Computed values

Crystal  Space group  Functional  Formation energy [eV/atom]
HfZrO  P21/c  r²SCAN  -1.9
LaCu4Al  Cmmm  r²SCAN  -0.3